formula, symmetry, case, theory, remark, computed VBM–CBM gap [eV], measured
Pb2LaNbO6, I4/m, -, MN12-SX, -, 2.72, -
ScRu₃B₂ (scandium ruthenium boride), "P6/mmm, No. 191", on the lattice of LuRu3B2, GAM, -, 0.00, -
calcium cyanamide, "R3̄m, No. 166", -, OFR2, -, 3.50, -
cubic double perovskite Sr₂MnTeO₆, -, -, HSE06 hybrid DFT, not the ground state, 2.16, -
KNa2Hg3SbP, R3m, on the lattice of KNa2Au3SbP, r2SCAN meta-GGA, -, 0.00, -
Zn₅S₃Se₂, "Cm, No. 8", -, HSE06 hybrid DFT, -, 2.75, -
Pb₃Sn₃SeS₅, "Cm, No. 8", +0.75% biaxial strain in the (100) plane, HSE06 hybrid DFT, -, 0.97, -
Ta-Al compound TaAl, "P4/nmm, No. 129", on the lattice of WAl, OFR2, -, 0.00, "unstrained TaAl (phase not stated): band gap = 0 eV (metallic, no gap)"